PBE predicts that ordered Al₀.₅Ga₀.₅N (space group P3m1, No. 156) (superlattice period 2 + 2) has a hole mass (harmonic mean over directions) of 0.616 m_e. HSEsol predicts that O₈TiV₂W (space group P2, No. 3) (superlattice period 1 + 1) has a calculated band gap of 1.72 eV. PBEsol+D3(BJ) gives a free-standing 2D crystal of ordered In₀.₅Ga₀.₅S (bilayer, parallel stacking, S over In) (remark: doubtful) an ionization potential of 6.25 eV. rVV10 predicts that IMgPZn (space group Pm, No. 6) (superlattice period 1 + 1) (remark: doubtful: it includes the strain energy of another functional's geometry) has a formation energy of -0.60 eV/atom. PBE+D3 predicts that GaLiSSe (space group P2/m, No. 10) (superlattice period 1 + 1) has a formation energy of -0.90 eV/atom. PBE predicts that Co₃GeSi (space group P3m1, No. 156) (superlattice period 2 + 2) has a density of states within about 0.4 eV of the Fermi level of 1.002 states/eV per atom, a spin polarisation near the Fermi level of -32.89 % and a largest spin moment on one atom of 0.834 μB. HSE06@PBE predicts that GeO₈SiSnZr (space group Pm, No. 6) (superlattice period 2 + 2) has a calculated band gap of 3.80 eV. r2SCAN+rVV10 predicts that Ge₄SSeTe₂ (space group Pm, No. 6) has a lattice constant a of 4.645 Å, a lattice constant b of 3.928 Å, a lattice constant c of 11.15 Å, a density of 5.360 g/cm³, a mean distance to the nearest neighbour of 2.594 Å and a β of the conventional cell of 90.46 °. PBEsol gives InAlO3 (space group P63/mmc) a volume of 10.9 Å³/atom. SCAN gives Ge₃SSe₂SnTe (space group Pm, No. 6) (superlattice period 1 + 1) a hole mass (harmonic mean over directions) of 0.370 m_e. PBEsol predicts that Co2NiPtGe2Si2 (space group Pmm2) (1 + 1 superlattice) has a density of 9.413 g/cm³, a mean distance to the nearest neighbour of 2.366 Å, a lattice constant a of 3.115 Å, a lattice constant b of 3.320 Å, a lattice constant c of 9.778 Å and a mean distance from Ni to its 6 nearest neighbours of 2.385 Å. r2SCAN predicts that Al₂BaPt₂Sr (space group Pmm2, No. 25) (superlattice period 1 + 1) has a density of states within about 0.4 eV of the Fermi level of 0.642 states/eV per atom.